Simulation summary

Q: What does GLLB-SC give for an atomically thin sheet of Sn2Ge2SSe3 (space group Pm) (2 layers)?
A: The mean electron effective mass is 0.27 electron masses.

Q: What does DFT (PBE) give for an atomically thin sheet of boron phosphide (BP) (space group P6_3/mmc) (4 layers) (remark: doubtful: the gap is so narrow that the bands may be inverted)?
A: The mean electron effective mass is 0.04 electron masses.

Q: What does DFT (PBE) give for HfZr3Si2N8 (space group Pm)?
A: The mean electron effective mass is 0.52 electron masses.

Task: estimate the DFT (PBE) result for InGa3O6 (space group R3).
Answer: mean electron effective mass 0.18 electron masses

Q: What does DFT (PBEsol) give for GaLu2InO6 (space group R3)?
A: The mean electron effective mass is 0.34 electron masses.

Task: estimate the DFT (PBEsol) result for LaY3Al4O12 (space group Im-3m).
Answer: mean electron effective mass 0.47 electron masses

Task: estimate the DFT (PBE) result for Sc3In2N5 (space group C2/m).
Answer: mean electron effective mass 0.57 electron masses

Task: estimate the DFT (PBE) result for Ge2SnN4 (space group R3m).
Answer: mean electron effective mass 0.12 electron masses

Q: What does MS2 give for CsPbBrCl2 (space group Pmn2_1)?
A: The mean electron effective mass is 0.82 electron masses.

Q: What does DFT (PBE) give for B3PN2 (space group Cmc2_1) (remark: doubtful)?
A: The mean electron effective mass is 0.40 electron masses.

Q: What does rev-vdW-DF2 give for Ge2SeTe (space group P21/m) (remark: doubtful: the gap is so narrow that the bands may be inverted)?
A: The mean electron effective mass is 0.21 electron masses.

Q: What does rev-vdW-DF2 give for an atomically thin sheet of 2H-WSSe (2 layers) (remark: doubtful)?
A: The mean electron effective mass is 0.62 electron masses.

Task: estimate the DFT (PBEsol) result for HfSn2N4 (space group P2_1/m).
Answer: mean electron effective mass 0.29 electron masses

Task: estimate the r2SCAN meta-GGA result for Cd4Se3S (space group P-43m).
Answer: mean electron effective mass 0.10 electron masses

Task: estimate the LAK result for an atomically thin sheet of Pb3Bi2Sb4Te12.
Answer: mean electron effective mass 0.12 electron masses

Task: estimate the DFT (PBE) result for Zr3SiGe2N8 (space group C2).
Answer: mean electron effective mass 0.60 electron masses

Q: What does PBE+D3 give for GeSnSi2O8 (space group P2/m)?
A: The mean electron effective mass is 0.27 electron masses.

Task: estimate the PBE+D3(BJ) result for InAlS3 (space group Cm) (remark: doubtful).
Answer: mean electron effective mass 0.41 electron masses

Q: What does DFT (PBE) give for AlGaN2 (space group R-3m) (remark: doubtful)?
A: The mean electron effective mass is 0.32 electron masses.

Q: What does revTPSS give for a sheet of Pb8Se5S3?
A: The mean electron effective mass is 0.14 electron masses.

Q: What does DFT-LDA give for MgCdCl4 (space group C2/m)?
A: The mean electron effective mass is 0.41 electron masses.

Task: estimate the DFT (PBEsol) result for HgZnSnSe3S (space group P1).
Answer: mean electron effective mass 0.11 electron masses

Task: estimate the TPSS result for xenotime yttrium orthophosphate.
Answer: mean electron effective mass 1.52 electron masses

Task: estimate the DFT-LDA result for an atomically thin sheet of boron nitride (BN) (space group P-6m2) (2 layers).
Answer: mean electron effective mass 0.50 electron masses

Task: estimate the rev-vdW-DF2 result for SnPtS2Se2 (space group P2/m).
Answer: mean electron effective mass 0.71 electron masses

Task: estimate the DFT (PBE) result for In5GaAl2P8 (space group Fmm2).
Answer: mean electron effective mass 0.10 electron masses

Task: estimate the r2SCAN meta-GGA result for Al3InGaAs5 (space group Pm).
Answer: mean electron effective mass 0.10 electron masses

Q: What does DFT (PBE) give for Sn3Si2C4Ge (space group P1) (remark: doubtful)?
A: The mean electron effective mass is 0.28 electron masses.

Q: What does RPBE give for SnHfSiO6 (space group P2)?
A: The mean electron effective mass is 1.03 electron masses.

Task: estimate the r2SCAN meta-GGA result for BiSb3Se3Te3 (space group Cm) (remark: doubtful: the gap is so narrow that the bands may be inverted).
Answer: mean electron effective mass 0.17 electron masses

Q: What does DFT (PBEsol) give for Au2SbAsO8 (space group C2)?
A: The mean electron effective mass is 2.20 electron masses.

Q: What does optB88-vdW give for a sheet of InGaSe2 (space group R3m) (4 layers)?
A: The mean electron effective mass is 0.15 electron masses.